Computed values

compound & space group & case & functional & remark & result & experiment \\
\hline
Hf3CO2 & Immm & +1% biaxial strain in the (001) plane & DFT-PBEsol & - & density of electronic states g(E) within roughly 0.2 eV on either side of the Fermi level 0.334 states/eV per atom; strain energy 2.334 meV per atom; average in-plane stress (tensile positive) 2.908 GPa & - \\
trigonal CaVZnF6 & P312 & +3.6% biaxial strain in the (0001) plane, other dimensions held & CAM-B3LYP & - & net magnetization 0.33 μ_B/atom & - \\
rhombohedral ordered AlP0.5As0.5 & R-3m & - & rVV10 & - & density of electronic states g(E) within roughly 0.2 eV on either side of the Fermi level 0.331 states/eV per atom & - \\
trigonal MgZn2S3 & P3m1 & at 2 GPa & DFT (r2SCAN) & - & directionally averaged lattice thermal conductivity κ_L at room temperature 18.45 W/m·K; lattice contribution to the thermal conductivity normal to the c axis at room temperature 20.23 W/m·K; c-axis κ_lat at room temperature 14.89 W/m·K; κ_l,avg (300 K, no isotope scattering) 19.34 W/m·K & - \\
Ag3Ga & Pm-3m & -1.6% biaxial strain in the (111) plane & hybrid DFT (HSE06) & without LO-TO splitting & maximum zone-center phonon frequency (no LO-TO splitting) 171 cm⁻¹ & - \\
FeTe & P63/mmc & - & DFT (r2SCAN) & - & density 7.605 g/cm^3; average nearest-neighbour interatomic distance 2.659 Å; a-axis lattice constant 4.261 Å; c-axis lattice parameter 5.095 Å; mean distance between the iron site and the 8 closest atoms 2.715 Å & a = 3.81, c = 5.66 Å (NiAs type (B8)); FeTe (P4/nmm): density 6.8 g/cm³ \\
monoclinic Ba3SrCa2S6 & Cm & - & hybrid DFT (HSE06) & - & calculated electronic band gap 3.12 eV & - \\
rhombohedral ordered In0.25Al0.75P0.25Sb0.75 & R3m & - & hybrid DFT (HSE06) & - & volume 28.2 Å³ per atom & - \\
Ba2Bi3 & Immm & -1% biaxial strain in the (001) plane & r2SCAN+D3(BJ) & - & density of electronic states g(E) within roughly 0.2 eV on either side of the Fermi level 0.401 states/eV per atom; strain energy 2.155 meV per atom; average in-plane stress (tensile positive) -0.906 GPa & - \\
orthorhombic Ga2AlP2As & Imm2 & +3% biaxial strain in the (010) plane, other dimensions held & DFT-PBEsol & doubtful & mean high-frequency relative permittivity 11.07; directionally averaged long-wavelength refractive index 3.328 & - \\
trigonal TaV2W3C3 & P3m1 & - & DFT-PBEsol & without LO-TO splitting & maximum zone-center phonon frequency (no LO-TO splitting) 703 cm⁻¹ & - \\
Ti4Ni4In2BiSb & I-4 & -0.5% biaxial strain in the (001) plane & DFT (r2SCAN) & - & strain energy 0.697 meV per atom; average in-plane stress (tensile positive) -1.290 GPa & - \\